Formula; Symmetry; System; Theory; Remark; Result
monoclinic potassium hexachlorotellurate; -; holes in the valence band; HSE06 + spin-orbit coupling; -; "absolute Seebeck coefficient S(T = 900 K) at doping level N = 1e+18 cm⁻³ 766 μV/K; absolute Seebeck coefficient S(T = 900 K) at doping level N = 1e+19 cm⁻³ 568 μV/K; absolute Seebeck coefficient S(T = 900 K) at doping level N = 1e+20 cm⁻³ 369 μV/K; absolute Seebeck coefficient S(T = 900 K) at doping level N = 1e+21 cm⁻³ 168 μV/K"
Hg2CdO2(SO4); P-1, No. 2; electrons as charge carriers; r2SCAN + spin-orbit coupling; -; "absolute Seebeck coefficient S(T = 900 K) at doping level N = 1e+18 cm⁻³ -552 μV/K; absolute Seebeck coefficient S(T = 900 K) at doping level N = 1e+19 cm⁻³ -355 μV/K; absolute Seebeck coefficient S(T = 900 K) at doping level N = 1e+20 cm⁻³ -171 μV/K"
MgPd2PtO6; Cmmm, No. 65; holes in the valence band; r2SCAN + spin-orbit coupling; The undoped crystal's own electrons and holes change the coefficient by 10 μV/K or more up to 10²⁰ per cm³ at 300 K, up to 10²⁰ at 600 K and up to 10²¹ at 900 K, and the second set's often at heavier doping and lower temperature too. Those values hang on the gap, and on giving electrons and holes the same relaxation time. r2SCAN usually makes a gap too narrow. HSE06 gives these bands a gap of 0.32 eV; "absolute Seebeck coefficient S(T = 900 K) at doping level N = 1e+18 cm⁻³ 82 μV/K; absolute Seebeck coefficient S(T = 900 K) at doping level N = 1e+19 cm⁻³ 83 μV/K; absolute Seebeck coefficient S(T = 900 K) at doping level N = 1e+20 cm⁻³ 90 μV/K; absolute Seebeck coefficient S(T = 900 K) at doping level N = 1e+21 cm⁻³ 101 μV/K"
Cs2Ni3S4; P63/mmc; holes; r2SCAN + spin-orbit coupling; The undoped crystal's own electrons and holes change the coefficient by 10 μV/K or more up to 10¹⁹ per cm³ at 900 K, and the second set's often at heavier doping and lower temperature too. Those values, of which some even have their sign reversed, hang on the gap, and on giving electrons and holes the same relaxation time. r2SCAN usually makes a gap too narrow. HSE06 gives these bands a gap of 2.37 eV; "absolute Seebeck coefficient S(T = 900 K) at doping level N = 1e+18 cm⁻³ -380 μV/K; absolute Seebeck coefficient S(T = 900 K) at doping level N = 1e+19 cm⁻³ 434 μV/K; absolute Seebeck coefficient S(T = 900 K) at doping level N = 1e+20 cm⁻³ 394 μV/K; absolute Seebeck coefficient S(T = 900 K) at doping level N = 1e+21 cm⁻³ 198 μV/K"
Cd2P3I; C2/c; holes; r2SCAN + spin-orbit coupling; -; "absolute Seebeck coefficient S(T = 900 K) at doping level N = 1e+18 cm⁻³ 707 μV/K; absolute Seebeck coefficient S(T = 900 K) at doping level N = 1e+19 cm⁻³ 511 μV/K; absolute Seebeck coefficient S(T = 900 K) at doping level N = 1e+20 cm⁻³ 317 μV/K; absolute Seebeck coefficient S(T = 900 K) at doping level N = 1e+21 cm⁻³ 141 μV/K"
Ag2CuAsS4; I-4; holes; HSE06 + spin-orbit coupling; -; "absolute Seebeck coefficient S(T = 900 K) at doping level N = 1e+18 cm⁻³ 764 μV/K; absolute Seebeck coefficient S(T = 900 K) at doping level N = 1e+19 cm⁻³ 568 μV/K; absolute Seebeck coefficient S(T = 900 K) at doping level N = 1e+20 cm⁻³ 371 μV/K; absolute Seebeck coefficient S(T = 900 K) at doping level N = 1e+21 cm⁻³ 183 μV/K"
Th2N2S; P-3m1, No. 164; holes in the valence band; HSE06 + spin-orbit coupling; -; "absolute Seebeck coefficient S(T = 900 K) at doping level N = 1e+18 cm⁻³ 729 μV/K; absolute Seebeck coefficient S(T = 900 K) at doping level N = 1e+19 cm⁻³ 531 μV/K; absolute Seebeck coefficient S(T = 900 K) at doping level N = 1e+20 cm⁻³ 332 μV/K; absolute Seebeck coefficient S(T = 900 K) at doping level N = 1e+21 cm⁻³ 137 μV/K"
AuTe2I; Pmma, No. 51; holes in the valence band; r2SCAN + spin-orbit coupling; The undoped crystal's own electrons and holes change the coefficient by 10 μV/K or more up to 10²⁰ per cm³ at 300 K, up to 10²⁰ at 600 K and up to 10²⁰ at 900 K, and the second set's often at heavier doping and lower temperature too. Those values hang on the overlap, and on giving electrons and holes the same relaxation time. r2SCAN can close a real gap. HSE06 gives these bands no gap; "absolute Seebeck coefficient S(T = 900 K) at doping level N = 1e+18 cm⁻³ 10 μV/K; absolute Seebeck coefficient S(T = 900 K) at doping level N = 1e+19 cm⁻³ 11 μV/K; absolute Seebeck coefficient S(T = 900 K) at doping level N = 1e+20 cm⁻³ 21 μV/K; absolute Seebeck coefficient S(T = 900 K) at doping level N = 1e+21 cm⁻³ 58 μV/K"
hydrophilite (calcium chloride); -; holes in the valence band; r2SCAN + spin-orbit coupling; -; "absolute Seebeck coefficient S(T = 900 K) at doping level N = 1e+18 cm⁻³ 875 μV/K; absolute Seebeck coefficient S(T = 900 K) at doping level N = 1e+19 cm⁻³ 676 μV/K; absolute Seebeck coefficient S(T = 900 K) at doping level N = 1e+20 cm⁻³ 478 μV/K; absolute Seebeck coefficient S(T = 900 K) at doping level N = 1e+21 cm⁻³ 281 μV/K"
Sr3WO6; C2/m; holes; r2SCAN + spin-orbit coupling; -; "absolute Seebeck coefficient S(T = 900 K) at doping level N = 1e+18 cm⁻³ 856 μV/K; absolute Seebeck coefficient S(T = 900 K) at doping level N = 1e+19 cm⁻³ 658 μV/K; absolute Seebeck coefficient S(T = 900 K) at doping level N = 1e+20 cm⁻³ 460 μV/K; absolute Seebeck coefficient S(T = 900 K) at doping level N = 1e+21 cm⁻³ 267 μV/K"
BaZrWO6; P-31c; holes; r2SCAN + spin-orbit coupling; -; "absolute Seebeck coefficient S(T = 900 K) at doping level N = 1e+18 cm⁻³ 758 μV/K; absolute Seebeck coefficient S(T = 900 K) at doping level N = 1e+19 cm⁻³ 560 μV/K; absolute Seebeck coefficient S(T = 900 K) at doping level N = 1e+20 cm⁻³ 364 μV/K; absolute Seebeck coefficient S(T = 900 K) at doping level N = 1e+21 cm⁻³ 183 μV/K"
Cu3NbSe3S; R3m, No. 160; electrons as charge carriers; r2SCAN + spin-orbit coupling; -; "absolute Seebeck coefficient S(T = 900 K) at doping level N = 1e+18 cm⁻³ -742 μV/K; absolute Seebeck coefficient S(T = 900 K) at doping level N = 1e+19 cm⁻³ -544 μV/K; absolute Seebeck coefficient S(T = 900 K) at doping level N = 1e+20 cm⁻³ -346 μV/K; absolute Seebeck coefficient S(T = 900 K) at doping level N = 1e+21 cm⁻³ -155 μV/K"
KLiBeF4; P63; holes; r2SCAN + spin-orbit coupling; The holes are so heavy that they may hop rather than move in bands, which the calculation assumes; "absolute Seebeck coefficient S(T = 900 K) at doping level N = 1e+18 cm⁻³ 894 μV/K; absolute Seebeck coefficient S(T = 900 K) at doping level N = 1e+19 cm⁻³ 696 μV/K; absolute Seebeck coefficient S(T = 900 K) at doping level N = 1e+20 cm⁻³ 498 μV/K; absolute Seebeck coefficient S(T = 900 K) at doping level N = 1e+21 cm⁻³ 299 μV/K"
Li2MgPb; Fm-3m, No. 225; electrons as charge carriers; r2SCAN + spin-orbit coupling; The undoped crystal's own electrons and holes change the coefficient by 10 μV/K or more up to 10²¹ per cm³ at 300 K, up to 10²¹ at 600 K and up to 10²¹ at 900 K, and the second set's often at heavier doping and lower temperature too. Those values, of which some even have their sign reversed, hang on the overlap, and on giving electrons and holes the same relaxation time. r2SCAN can close a real gap. HSE06 gives these bands no gap; "absolute Seebeck coefficient S(T = 900 K) at doping level N = 1e+18 cm⁻³ 4 μV/K; absolute Seebeck coefficient S(T = 900 K) at doping level N = 1e+19 cm⁻³ 4 μV/K; absolute Seebeck coefficient S(T = 900 K) at doping level N = 1e+20 cm⁻³ 3 μV/K; absolute Seebeck coefficient S(T = 900 K) at doping level N = 1e+21 cm⁻³ 2 μV/K"
cubic double perovskite Sr2MgTeO6; Fm-3m, No. 225; electrons as charge carriers; HSE06 + spin-orbit coupling; -; "absolute Seebeck coefficient S(T = 900 K) at doping level N = 1e+18 cm⁻³ -514 μV/K; absolute Seebeck coefficient S(T = 900 K) at doping level N = 1e+19 cm⁻³ -318 μV/K; absolute Seebeck coefficient S(T = 900 K) at doping level N = 1e+20 cm⁻³ -140 μV/K"
K2Zr(BO3)2; R-3m, No. 166; electrons as charge carriers; HSE06 + spin-orbit coupling; -; "absolute Seebeck coefficient S(T = 900 K) at doping level N = 1e+18 cm⁻³ -652 μV/K; absolute Seebeck coefficient S(T = 900 K) at doping level N = 1e+19 cm⁻³ -454 μV/K; absolute Seebeck coefficient S(T = 900 K) at doping level N = 1e+20 cm⁻³ -261 μV/K; absolute Seebeck coefficient S(T = 900 K) at doping level N = 1e+21 cm⁻³ -100 μV/K"
orthorhombic perovskite barium hafnium sulfide; -; electrons as charge carriers; HSE06 + spin-orbit coupling; -; "absolute Seebeck coefficient S(T = 900 K) at doping level N = 1e+18 cm⁻³ -662 μV/K; absolute Seebeck coefficient S(T = 900 K) at doping level N = 1e+19 cm⁻³ -465 μV/K; absolute Seebeck coefficient S(T = 900 K) at doping level N = 1e+20 cm⁻³ -274 μV/K; absolute Seebeck coefficient S(T = 900 K) at doping level N = 1e+21 cm⁻³ -105 μV/K"
SnTaNbO6; Cm, No. 8; holes in the valence band; r2SCAN + spin-orbit coupling; -; "absolute Seebeck coefficient S(T = 900 K) at doping level N = 1e+18 cm⁻³ 800 μV/K; absolute Seebeck coefficient S(T = 900 K) at doping level N = 1e+19 cm⁻³ 602 μV/K; absolute Seebeck coefficient S(T = 900 K) at doping level N = 1e+20 cm⁻³ 403 μV/K; absolute Seebeck coefficient S(T = 900 K) at doping level N = 1e+21 cm⁻³ 206 μV/K"
ordered Mg0.8Zn0.2Se; R3m, No. 160; holes in the valence band; r2SCAN + spin-orbit coupling; -; "absolute Seebeck coefficient S(T = 900 K) at doping level N = 1e+18 cm⁻³ 660 μV/K; absolute Seebeck coefficient S(T = 900 K) at doping level N = 1e+19 cm⁻³ 463 μV/K; absolute Seebeck coefficient S(T = 900 K) at doping level N = 1e+20 cm⁻³ 275 μV/K; absolute Seebeck coefficient S(T = 900 K) at doping level N = 1e+21 cm⁻³ 139 μV/K"
Sr(ClO3)2; Fdd2; electrons; r2SCAN + spin-orbit coupling; -; "absolute Seebeck coefficient S(T = 900 K) at doping level N = 1e+18 cm⁻³ -783 μV/K; absolute Seebeck coefficient S(T = 900 K) at doping level N = 1e+19 cm⁻³ -585 μV/K; absolute Seebeck coefficient S(T = 900 K) at doping level N = 1e+20 cm⁻³ -387 μV/K; absolute Seebeck coefficient S(T = 900 K) at doping level N = 1e+21 cm⁻³ -191 μV/K"
LiCa2SiN3; P21/c, No. 14; holes in the valence band; HSE06 + spin-orbit coupling; -; "absolute Seebeck coefficient S(T = 900 K) at doping level N = 1e+18 cm⁻³ 818 μV/K; absolute Seebeck coefficient S(T = 900 K) at doping level N = 1e+19 cm⁻³ 620 μV/K; absolute Seebeck coefficient S(T = 900 K) at doping level N = 1e+20 cm⁻³ 421 μV/K; absolute Seebeck coefficient S(T = 900 K) at doping level N = 1e+21 cm⁻³ 221 μV/K"
strontium germanate; P-1, No. 2; electrons as charge carriers; r2SCAN + spin-orbit coupling; -; "absolute Seebeck coefficient S(T = 900 K) at doping level N = 1e+18 cm⁻³ -530 μV/K; absolute Seebeck coefficient S(T = 900 K) at doping level N = 1e+19 cm⁻³ -333 μV/K; absolute Seebeck coefficient S(T = 900 K) at doping level N = 1e+20 cm⁻³ -153 μV/K"
CaCuScSe3; P21/m, No. 11; holes in the valence band; HSE06 + spin-orbit coupling; -; "absolute Seebeck coefficient S(T = 900 K) at doping level N = 1e+18 cm⁻³ 648 μV/K; absolute Seebeck coefficient S(T = 900 K) at doping level N = 1e+19 cm⁻³ 464 μV/K; absolute Seebeck coefficient S(T = 900 K) at doping level N = 1e+20 cm⁻³ 267 μV/K; absolute Seebeck coefficient S(T = 900 K) at doping level N = 1e+21 cm⁻³ 87 μV/K"
SbSeS5; P1, No. 1; electrons as charge carriers; r2SCAN + spin-orbit coupling; -; "absolute Seebeck coefficient S(T = 900 K) at doping level N = 1e+18 cm⁻³ -663 μV/K; absolute Seebeck coefficient S(T = 900 K) at doping level N = 1e+19 cm⁻³ -465 μV/K; absolute Seebeck coefficient S(T = 900 K) at doping level N = 1e+20 cm⁻³ -267 μV/K; absolute Seebeck coefficient S(T = 900 K) at doping level N = 1e+21 cm⁻³ -74 μV/K"
Ga4SiO8; C2/m, No. 12; holes in the valence band; r2SCAN + spin-orbit coupling; The holes are so heavy that they may hop rather than move in bands, which the calculation assumes; "absolute Seebeck coefficient S(T = 900 K) at doping level N = 1e+18 cm⁻³ 804 μV/K; absolute Seebeck coefficient S(T = 900 K) at doping level N = 1e+19 cm⁻³ 606 μV/K; absolute Seebeck coefficient S(T = 900 K) at doping level N = 1e+20 cm⁻³ 408 μV/K; absolute Seebeck coefficient S(T = 900 K) at doping level N = 1e+21 cm⁻³ 209 μV/K"
Ca2ZnSbN; P4/mmm, No. 123; electrons as charge carriers; HSE06 + spin-orbit coupling; -; "absolute Seebeck coefficient S(T = 900 K) at doping level N = 1e+18 cm⁻³ 24 μV/K; absolute Seebeck coefficient S(T = 900 K) at doping level N = 1e+19 cm⁻³ 23 μV/K; absolute Seebeck coefficient S(T = 900 K) at doping level N = 1e+20 cm⁻³ 13 μV/K; absolute Seebeck coefficient S(T = 900 K) at doping level N = 1e+21 cm⁻³ -49 μV/K"
Ag2Al2GeO6; C2/m, No. 12; electrons as charge carriers; HSE06 + spin-orbit coupling; -; "absolute Seebeck coefficient S(T = 900 K) at doping level N = 1e+18 cm⁻³ -564 μV/K; absolute Seebeck coefficient S(T = 900 K) at doping level N = 1e+19 cm⁻³ -366 μV/K; absolute Seebeck coefficient S(T = 900 K) at doping level N = 1e+20 cm⁻³ -181 μV/K"
La2ScTaO7; Imma, No. 74; electrons as charge carriers; r2SCAN + spin-orbit coupling; -; "absolute Seebeck coefficient S(T = 900 K) at doping level N = 1e+18 cm⁻³ -736 μV/K; absolute Seebeck coefficient S(T = 900 K) at doping level N = 1e+19 cm⁻³ -538 μV/K; absolute Seebeck coefficient S(T = 900 K) at doping level N = 1e+20 cm⁻³ -339 μV/K; absolute Seebeck coefficient S(T = 900 K) at doping level N = 1e+21 cm⁻³ -143 μV/K"
Ba3Mo2O9; R-3c, No. 167; electrons as charge carriers; HSE06 + spin-orbit coupling; -; "absolute Seebeck coefficient S(T = 900 K) at doping level N = 1e+18 cm⁻³ -804 μV/K; absolute Seebeck coefficient S(T = 900 K) at doping level N = 1e+19 cm⁻³ -605 μV/K; absolute Seebeck coefficient S(T = 900 K) at doping level N = 1e+20 cm⁻³ -407 μV/K; absolute Seebeck coefficient S(T = 900 K) at doping level N = 1e+21 cm⁻³ -209 μV/K"
Ca4Al6O12S; I-43m; holes; HSE06 + spin-orbit coupling; The holes are so heavy that they may hop rather than move in bands, which the calculation assumes; "absolute Seebeck coefficient S(T = 900 K) at doping level N = 1e+18 cm⁻³ 829 μV/K; absolute Seebeck coefficient S(T = 900 K) at doping level N = 1e+19 cm⁻³ 630 μV/K; absolute Seebeck coefficient S(T = 900 K) at doping level N = 1e+20 cm⁻³ 431 μV/K; absolute Seebeck coefficient S(T = 900 K) at doping level N = 1e+21 cm⁻³ 228 μV/K"
tungsten ditelluride; R3m, No. 160; holes in the valence band; HSE06 + spin-orbit coupling; -; "absolute Seebeck coefficient S(T = 900 K) at doping level N = 1e+18 cm⁻³ 429 μV/K; absolute Seebeck coefficient S(T = 900 K) at doping level N = 1e+19 cm⁻³ 411 μV/K; absolute Seebeck coefficient S(T = 900 K) at doping level N = 1e+20 cm⁻³ 222 μV/K; absolute Seebeck coefficient S(T = 900 K) at doping level N = 1e+21 cm⁻³ 87 μV/K"
RbAg3S2; C2/m, No. 12; electrons as charge carriers; r2SCAN + spin-orbit coupling; The undoped crystal's own electrons and holes change the coefficient by 10 μV/K or more up to 10¹⁸ per cm³ at 600 K and up to 10¹⁹ at 900 K, and the second set's often at heavier doping and lower temperature too. Those values hang on the gap, and on giving electrons and holes the same relaxation time. r2SCAN usually makes a gap too narrow. HSE06 gives these bands a gap of 1.15 eV; "absolute Seebeck coefficient S(T = 900 K) at doping level N = 1e+18 cm⁻³ -230 μV/K; absolute Seebeck coefficient S(T = 900 K) at doping level N = 1e+19 cm⁻³ -266 μV/K; absolute Seebeck coefficient S(T = 900 K) at doping level N = 1e+20 cm⁻³ -121 μV/K"